Computed values

[HSE06@PBE] ordered ZnTe0.25S0.25Se0.5 in #8, uniaxial [010] strain of +1.2%: calculated lowest direct band-gap energy E_dir = 1.822 eV